Computed values

* Nb₃WMo₂ (Cmmm, no. 65), neutral Nb-on-Mo antisite defect (NbMo), cell size N_atoms = 24: r2SCAN meta-GGA mean radial displacement of the defect's first coordination shell (positive outward) 0.027 Å, largest host-atom relaxation distance 0.029 Å
* SrCa₂Cu₂ (Cc, no. 9): r2SCAN meta-GGA near-Fermi-level density of states (DOS, window half-width ≈ 0.4 eV) 0.632 states/eV per atom
* Hf₄C₂AsSe(11-20) (P-6m2, no. 187), slab thickness = 5.1 Å: HSE06 hybrid DFT (remark: doubtful: it includes the strain energy of another functional's geometry) E_surf 2.29 J m-2
* bismuth oxysulfide(001) (Pnnm, no. 58), slab thickness = 5.7 Å: DFT (PBEsol) vacuum work function 4.89 eV
* Cs₂CaF₄(001) (I4/mmm, no. 139), slab thickness = 7.4 Å: DFT-LDA IP 6.03 eV
* PdWP₂(11-20) (P6₃/mmc, no. 194), slab thickness = 8.5 Å: vdW-DF3-opt2 (remark: doubtful: it includes the strain energy of another functional's geometry) E_surf 1.92 J m-2
* Pt4Cu5Al (P-1), (001) surface, 11.5 Å film: HSE06 hybrid DFT vacuum work function 5.00 eV
* RuRh₃(100) (I4/mmm, no. 139), slab thickness = 3.8 Å: DFT (PBEsol) E_surf 2.94 J m-2
* Pd₄In₃Al(110) (P4/mmm, no. 123), slab thickness = 11.1 Å: r²SCAN+SOC near-Fermi-level density of states (DOS, window half-width ≈ 0.2 eV) 0.364 states/eV per atom
* MgZnGe₂P₄ (I-4, no. 82): HSE06 hybrid DFT cell volume per atom 21.0 Å^3/atom
* Ir₄SiGe (Pmn2₁, no. 31): r²SCAN+SOC (remark: doubtful: it includes the strain energy of another functional's geometry) heat of formation -0.25 eV per atom
* GaAlTe₂ (P-6m2, no. 187), Si atom occupying a Ga lattice site (SiGa), substitution level 1/8: BEEF-vdW (remark: doubtful: it includes the strain energy of another functional's geometry) substitution energy E_sub 1.63 eV
* SrRuP (P4/nmm, no. 129): SevenNet-0 (machine-learned potential) VRH shear modulus G 14.09 GPa, E_VRH 37.19 GPa, stiffness matrix element C11 115.9 GPa, stiffness matrix element C12 56.74 GPa, stiffness matrix element C13 7.21 GPa, stiffness matrix element C33 28.39 GPa
* magnesium orthogermanate(010) (Pbam, no. 55), slab thickness = 4.5 Å: r2SCAN meta-GGA IP 6.00 eV
* Zn₃S₂Se(11-20) (P3m1, no. 156), slab thickness = 7.7 Å: r2SCAN meta-GGA electron affinity χ 3.40 eV
* MgLaIr₂Ge₂ (P-3m1, no. 164): r2SCAN meta-GGA near-Fermi-level density of states (DOS, window half-width ≈ 0.4 eV) 0.452 states/eV per atom